Crystal & Space group & Case & Theory & Result \\
\hline
TiHfCAs & P$\bar{6}$m2, No. 187 & - & rVV10 & atomic volume 15.0 Å^3/atom \\
Zn$_5$AuCu$_2$ & I4/mmm, No. 139 & at the lattice parameters of Pd$_5$AuCu$_2$ & rMS-RPBEl & N(E) within ~0.2 eV of E$_F$ 0.247 states/eV per atom \\
CaCd2ZnTe4 & R3m & - & PET-OMat-S+D3(BJ) (machine-learned potential) & E$_{form}$ -0.57 eV/atom \\
BaCF & C2/m, No. 12 & biaxial ε$_∥$ = +1.2%, (001) plane & DFT (r2SCAN) & strain-induced change in total energy 1.478 meV atom⁻¹; avg. in-plane stress (+ = tension) 0.910 GPa \\
HfTiSi$_2$O$_8$ & I$\bar{4}$m2, No. 119 & - & PET-OMat-S+D3(BJ) (machine-learned potential) & average lattice thermal conductivity at 300 K 9.121 W/(m K); phonon thermal conductivity κ$_{ph}$ in the plane normal to c at 300 K 8.993 W/(m K); κ$_{ph}$ ∥ c at 300 K 9.377 W/(m K); average lattice thermal conductivity of the isotopically pure crystal at 300 K 9.172 W/(m K) \\
BiSbIn2O6 & Pmn21 & +1% uniaxial strain along [001] & DFT-PBEsol & calculated electronic band gap 1.95 eV \\
8H-ZnS & P63mc & -1.2% biaxial strain in the (10-10) plane & Stillinger-Weber (force field) & strain-induced change in total energy 1.894 meV atom⁻¹; avg. in-plane stress (+ = tension) -1.366 GPa \\
TaSiGe & P4/nmm, No. 129 & - & PET-OMAD-S (machine-learned potential) & elastic constant C$_{44}$ 102.3 GPa; Poisson's ratio ν$_H$ in the Hill approximation 0.260; polycrystalline longitudinal sound velocity 5.341 km/s; transverse wave speed c$_T$ in a polycrystalline solid 3.042 km/s; Debye temperature (elastic) 400.8 K \\
Sr$_2$SbBr & I4$_1$/amd, No. 141 & - & WC & calculated electronic band gap 1.00 eV \\
CdGaAsS & R3m, No. 160 & biaxial ε$_∥$ = -2%, (0001) plane & GW (G₀W₀@HSE06) & calculated minimum vertical band gap 1.779 eV \\
Ti$_2$CuGe & P4/mmm, No. 123 & biaxial ε$_∥$ = +1%, (001) plane & LDA (VWN) & N(E) within ~0.2 eV of E$_F$ 1.022 states/eV per atom; average electron speed at the Fermi level 2.438 10⁵ m/s \\
PtZn$_3$ & P4/mmm, No. 123 & - & DFT-PBEsol & N(E) within ~0.4 eV of E$_F$ 0.277 states/eV per atom; maximum zone-centre vibrational frequency of the computational cell 190.7 cm^-1 \\
LiScC & F$\bar{4}$3m, No. 216 & - & PET-OMat-S (machine-learned potential) & E$_{form}$ -0.31 eV/atom \\
Ba2AgCu2 & R-3m & - & SOGGA & atomic volume 31.7 Å^3/atom \\
SnGeO4 & I41md & - & DFT (LDA) & enthalpy of mixing ΔH$_{mix}$ from the P42/mnm end members GeO$_2$ and SnO$_2$ 46.28 meV atom⁻¹ \\
TlAlNAs & R3m, No. 160 & - & BEEF-vdW & atomic volume 19.8 Å^3/atom \\